Simulation summary

Sc3CoAu2 [P4/mmm, No. 123] / AM05 / DOS within ~0.4 eV of E_F 0.806 states/eV per atom / spin polarization around the Fermi energy -1.05 % / highest spin magnetic moment among all atomic sites 0.231 μB